Simulation summary

- RhMgRbCl6 in P312, no. 149: HSE computed minimum direct band gap 3.663 eV
- Cd3MgSTe3 in R3m, no. 160, (11-20) surface, 11.2 Å film: HSE computed minimum direct band gap 2.256 eV
- CaB2C2 in I4/mcm, no. 140, (100) surface, 8.0 Å film: DFT-LDA computed minimum direct band gap 1.787 eV
- CsI2Br in Pnma, no. 62: HSE computed minimum direct band gap 3.055 eV
- KRuO3 in R-3m, (10-11) surface, 8.9 Å film: HSE (remark: doubtful) computed minimum direct band gap 0.868 eV
- Sr3SiCl2 in Immm, no. 71, (010) surface, 13.2 Å film: HISS computed minimum direct band gap 0.733 eV
- YSeO3F in P21/m, (010) surface, 3.5 Å film: HSE computed minimum direct band gap 5.599 eV
- InMgCsAs2 in C2/m, no. 12: r²SCAN computed minimum direct band gap 1.089 eV
- Zn2Cd2MgS5 in Cm, no. 8, (010) surface, 3.9 Å film: HSE computed minimum direct band gap 3.667 eV
- BSe in P-3m1, sheet, 1 layer: HSEsol computed minimum direct band gap 4.296 eV
- AlGa2AsTe3 in Cm, no. 8, (010) surface, 4.1 Å film: HSE computed minimum direct band gap 2.655 eV
- RaTe, (110) thin film, about 13 Å thick, with Sr for the outermost Ra: GGA-PBEsol computed minimum direct band gap 1.239 eV
- SnAgBaNaSe4 in I-4, no. 82: r2SCAN+SOC computed minimum direct band gap 1.597 eV
- Li2Rb3I5 in Immm, no. 71, (010) surface, 12.2 Å film: HISS computed minimum direct band gap 4.657 eV
- MgK2H4 in I4/mmm, no. 139, (001) surface, 6.7 Å film: LAK computed minimum direct band gap 3.481 eV
- pyrite-type PbO2 in Pa-3, no. 205, (001) surface, 5.4 Å film: HSE computed minimum direct band gap 1.595 eV